PBE0-D3(BJ)/SMD//B3LYP-D4 predicts that the aqueous cleavage of the Si-O bond of Si(OH)-O at a corner of the cube Si8O12, whose other corners bear H (a cluster model of SiO2) by HF with H3O⁺ (3 additional explicit water molecules, 1 M preassociated etchant, associative pathway) (remark: this method missed its lab check; in ωB97M-V/SMD it lies below a neighboring minimum, so is no barrier from that side) has a Gibbs energy of the second transition state relative to the separated reactants (H transfer, 25 °C) of 48.0 kJ/mol. ωB97M-V//ωB97X-D3(BJ) gives the gas-phase reaction HF + Si(OH)3(Si(OH)3) → SiH(OH)3 + SiF(OH)3 (second reactant: a molecular model of an oxygen vacancy, which is an Si-Si bond; surface modeled: silica) a Eckart tunneling factor at the highest transition state (100 °C) of 2.2, a Eckart tunneling factor at the highest transition state (200 °C) of 1.6, a Eckart tunneling factor at the highest transition state (300 °C) of 1.4 and a Eckart tunneling factor at the highest transition state (400 °C) of 1.3. DD-PBE0 gives low-density amorphous InGaZnO4 (5.24 g/cm³) with one O atom replaced by N (O site, pre-defect bonds 2.02/2.04 Å to Zn and 2.22/2.23 Å to In, E_F = E_C, vs. ½N2 and ½O2) (remark: a learned potential made the glass; not checked against measurements, and a related check on crystals missed; one site in one model) a formation energy (charge -1) of 3.09 eV. DFT-r2SCAN gives interstitial oxygen at the commensurate interface between Ti(0001) and silicon-terminated CoSi2(111) (one solute per 0.86 nm² of interface, lattice-matched at 7:12 surface cells with a 10.9° twist, mismatch strain of -2.2% and -2.2% taken up by Ti) (remark: not checked against measurements; an idealized interface, with no sites tried inside the Ti; the partner has distorted; the fracture surfaces are metastable; the host has moments that may be an artifact; the interface was relaxed in a higher electronic state; the conductor would break within itself first) a free-surface segregation energy from an interstitial site in bulk CoSi2 (negative if bound) (solute on the Ti fracture surface) of -5.01 eV.